DFT results

* polar orthorhombic (Pca21) HfO2 with Y on 6.25% of the cation sites and compensating vacancies on 1.56% of the O sites, (001) film at +1% biaxial strain, one quasi-random Hf30Y2O63 cell, uniform polarization reversal with the polar and spacer layers swapping roles: r²SCAN (remark: the same calculation in r2SCAN+rVV10 missed its lab check; real films switch at far lower fields) intrinsic E_c from the steepest slope of the path (forward) 22.6 MV/cm, backward-switching intrinsic E_c, from the steepest gradient of the energy–polarization path 19.5 MV/cm